Computed values

LDA predicts that a sheet of β-gallium(II) selenide (space group P6_3/mmc) (layer count 2) has an electron affinity χ of 4.4 eV. In the lab, GaSe (phase not stated) shows an electron affinity of 3.35 eV.
PBEsol gives Ta2NbC3 (space group C2/m) a shortest interatomic distance of 2.204 Å.
PBE gives In_Si in fluorite-type nickel disilicide (substitution level 1/16) a substitution energy of 1.1 eV.
PBE predicts that orthorhombic palladium monosilicide(010) (6.9 Å thin film) (remark: doubtful: it includes the strain energy of another functional's geometry) has a γ_surf of 1.4 J m⁻².
HSE06@PBE gives the (010) surface of HgZn3S4 (space group Cm) (3.9 Å film) a calculated minimum direct band gap of 3.553 eV.
PBE+D3(BJ) gives monoclinic rubidium fluorosulfite(001) (space group P2_1/m) (13.6 Å thin film) an ionisation energy of 6.3 eV.
revPBE+D3(BJ) gives BaCa2PbO (space group P4/mmm) an average volume per atom of 27 Å³ per atom.
PBE predicts that rhombohedral MgGeTi2O6 (space group R3) has a highest zone-center phonon frequency of the computed cell of 675.7 cm-1 and a hole effective mass (harmonic mean over directions) of 5.708 m0.